DFT results

Calculations on Hf2VC3 in C2/m with PET-OMat-S (machine-learned potential) yield a relative energy E_rel (reference: P2/m ordering) of -39.87 meV atom⁻¹.

With PET-OMAD-S+D3(BJ) (machine-learned potential), we obtain for BiSbTe3 in P21/m a relative energy E_rel (reference: P2/m ordering) of -0.322 meV atom⁻¹.